{"compound": "La6Mg23Sb(1 1 1) surface", "space_group": "Fm-3m", "system": "top layer 3 Mg, then 3 La", "method": "r²SCAN", "work function [eV]": 3.44}
{"compound": "petedunnite (CaZnSi2O6)", "space_group": "C2/c", "system": "Co on Zn's site", "method": "r2SCAN with HSE06 band edges", "remark": "further charges may be stable", "(+/0) thermodynamic transition level above the valence band edge [eV]": 2.02, "(+/0) thermodynamic transition level below the conduction band edge [eV]": 4.15, "(0/-) thermodynamic transition level above the valence band edge [eV]": 5.40, "(0/-) thermodynamic transition level below the conduction band edge [eV]": 0.78}
{"compound": "GST124 (GeSb2Te4)", "space_group": "R3m", "system": "Va_{Te}, Wyck. 3a, frac. coords. 0 0 0.44, most defect-favoring growth limit", "method": "r2SCAN+rVV10 with HSE06 band edges", "remark": "further charges may be stable", "formation energy with the Fermi level at midgap [eV]": 1.58}
{"compound": "Cd(HF)(AsF6)2", "space_group": "P21/c", "system": "In on Cd's site", "method": "r2SCAN with HSE06 band edges", "(+/0) thermodynamic transition level above the valence band edge [eV]": 5.52, "(+/0) thermodynamic transition level below the conduction band edge [eV]": 1.47, "(0/-) thermodynamic transition level above the valence band edge [eV]": 5.53, "(0/-) thermodynamic transition level below the conduction band edge [eV]": 1.46}
{"compound": "rubidium tungstate (Rb2WO4)", "space_group": "C2/m", "system": "(0 0 1) face, top layer O, then O and Rb", "method": "r²SCAN", "out-of-plane displacement of outer oxygen atoms (positive away from the slab centre) [Å]": -0.08}
{"compound": "monoclinic HfO2", "space_group": "P21/c", "system": "Ag on Hf's site", "method": "HSE", "(2-/3-) thermodynamic transition level above the valence band edge [eV]": 2.84, "(2-/3-) thermodynamic transition level below the conduction band edge [eV]": 2.87}
{"compound": "ZnAlPSe(01-18) surface", "space_group": "R3m", "system": "top layer ZnAlPSe, then ZnAlPSe, from the bulk band edges", "method": "r²SCAN", "conduction band minimum below the vacuum level [eV]": 3.59}
{"compound": "YAl7N8", "space_group": "Cm", "system": "Va_{Y}, in the growth limit that most favours this defect", "method": "r2SCAN with HSE06 band edges", "formation energy with the Fermi level at midgap [eV]": 4.50}
{"compound": "FeTaSe4", "space_group": "P2/m", "method": "r2SCAN+rVV10", "geometric thickness of one layer (without vdW radii) [Å]": 3.13, "interlayer spacing in the crystal [Å]": 6.03, "shortest interlayer contact [Å]": 3.57}
{"compound": "CaSc3Rh4(01-12) surface", "space_group": "R-3m", "system": "top layer CaSc, then 2 Rh", "method": "r²SCAN", "work function [eV]": 2.62}
{"compound": "Sr4Cu2O7", "space_group": "P21/c", "system": "F on O's site, site 4e at 0.31 0.73 0.19", "method": "r2SCAN with HSE06 band edges", "remark": "further charges may be stable", "zero-phonon transition energy for hole capture by the q = 0 defect [eV]": 1.27, "Franck-Condon shift d_FC for capture of a hole by a center of charge 0 [eV]": 0.34, "mean phonon energy ħω for hole capture at q = 0 [meV]": 47, "HR factor S, lower limit (h⁺ capture, charge state 0)": 7.2, "classical barrier ΔE_b for non-radiative hole capture in the 0 charge state [eV]": 0.64, "luminescence band maximum for radiative capture of a hole by the defect with charge 0 [eV]": 0.93}
{"compound": "Bi7Ta3O18", "space_group": "P1", "system": "Cl on O's site, site 1a at 0.12 0.51 0.43", "method": "HSE", "(+/-) thermodynamic transition level above the valence band edge [eV]": 3.11, "(+/-) thermodynamic transition level below the conduction band edge [eV]": 0.55}
{"compound": "WMo", "space_group": "Cmmm", "system": "Mo and W on each other's sites, charge: 0", "method": "r²SCAN", "formation energy of a close antisite pair [eV]": 0.00}
{"compound": "Cu3FeS4", "space_group": "I-42m", "system": "(101) surface, ending in Cu over S, Cu, S and Fe and, on the other side, ending in S over Cu, S and Fe", "method": "r²SCAN", "γ_avg [J/m^2]": 0.63, "half the trace of the mean surface stress tensor (tensile positive) [N/m]": 0.0}
{"compound": "La2Cu2O2TeS", "space_group": "P4mm", "system": "Mg_{La}, 1b site (0.5, 0.5, 0.27), under growth conditions most favorable to the defect", "method": "r2SCAN with HSE06 band edges", "formation energy with the Fermi level at midgap [eV]": 0.26}
{"compound": "kesterite Ag2ZnGeS4", "space_group": "I-4", "system": "Va_{Ge}", "method": "r2SCAN with HSE06 band edges", "remark": "further charges may be stable", "(-/2-) thermodynamic transition level above the valence band edge [eV]": 1.51, "(-/2-) thermodynamic transition level below the conduction band edge [eV]": 0.65}
{"compound": "tribarium silicate (Ba3SiO5)", "space_group": "I4/mcm", "system": "Va_{O}, multiplicity 4, Wyckoff letter c, fractional position 0, 0, 0", "method": "DD-RSH-CAM", "remark": "further charges may be stable", "(2+/+) thermodynamic transition level above the valence band edge [eV]": 3.51, "(2+/+) thermodynamic transition level below the conduction band edge [eV]": 3.01, "(+/0) thermodynamic transition level above the valence band edge [eV]": 4.93, "(+/0) thermodynamic transition level below the conduction band edge [eV]": 1.59}
{"compound": "sulvanite Cu3VS4", "system": "Mg_{Cu}", "method": "r2SCAN with HSE06 band edges", "number of unpaired electrons (q = +1)": 0.00, "number of unpaired electrons (q = 0)": 1, "number of unpaired electrons (q = -1)": 2}
{"compound": "La2ZnSnO6(0001) surface", "space_group": "R-3", "system": "top layer a half-occupied layer of Zn, then LaO3, from the bulk band edges", "method": "r²SCAN", "conduction band minimum below the vacuum level [eV]": 1.37}
{"compound": "calcium thiosilicate (Ca2SiS4)", "space_group": "Pnma", "method": "r²SCAN", "calculated electronic band gap [eV]": 3.54}
{"compound": "Sc3InS6", "space_group": "R3", "system": "small electron polaron", "method": "r²SCAN", "remark": "no self-trapped carrier was found", "E_ST [eV]": 0.00}
{"compound": "Sc2Zn5In", "space_group": "Amm2", "method": "r²SCAN", "first-neighbor distance r(Zn–Zn) [Å]": 2.64, "Zn–In nearest-neighbor distance [Å]": 2.76, "Sc–Zn nearest-neighbor distance [Å]": 2.81}
{"compound": "NdBi2O4I", "space_group": "P4/mmm", "system": "Te_{I}", "method": "r2SCAN with HSE06 band edges", "FWHM at room temperature of the luminescence from electron capture by a centre of charge 0 [eV]": 0.34}
{"compound": "Sr3Pt", "space_group": "Cmcm", "method": "r2SCAN+rVV10", "Fermi-level density of states g(E_F) in the presence of SOC [per eV per atom]": 0.40}